DFT results

## KNbWO6 (space group Ima2, orthorhombic)
r2SCAN+rVV10 results
theoretical density: 4.86 g/cm^3
decomposition energy ΔEd (compound minus competing phases): 6 meV/atom
cohesive energy: 6.30 eV atom⁻¹